Simulation summary

We ran HSE06 on the V(C)-Mg(Si) complex in 4H-SiC (P63mc) (4H polytype, charge +1, spin 1/2, on the hexagonal site of Si and the quasi-cubic site of C, about C1 symmetry) and found that its total spin population on the C atoms is 0.90 electrons, its total spin population on the Mg atoms is 0.06 electrons and its total spin population on the Si atoms is 0.04 electrons.